Computed values

| Crystal | System | Theory | Remark | Quadrupole coupling C_Q of ¹⁷O [MHz] |
|---|---|---|---|---|
| amorphous InGaZnO4 of low density (5.24 g/cm³) | O atom (bonded to 1 In, 1 Ga and 1 Zn; 2.71 Å from the defect) at an O vacancy (charge 0; the missing O was bonded to 1 In, 1 Ga and 1 Zn; nearest metals Zn at 1.6 Å, Ga at 1.8 Å, In at 2.5 Å, Zn at 2.6 Å and In at 3.1 Å) | HSE06 on r2SCAN geometries | such values missed their lab check; a learned potential made the glass | 4.95 |